First-principles data

## gas-phase dissociative electron attachment e⁻ + GeCl3(StBu) → GeCl3⁻ + StBu
PBE0-D3(BJ)//ωB97X-D3(BJ) results
remark: not checked against measurements
thermochemical onset at 0 K: -0.71 eV

## an extra Li atom in borophosphosilicate glass with three B and two P to 14 Si, charge +1, mean over cells' lowest sites
DFT-r2SCAN results
remark: this method missed its lab check; the glass is a bond-switching model
shortest interatomic distance from Li: 1.86 Å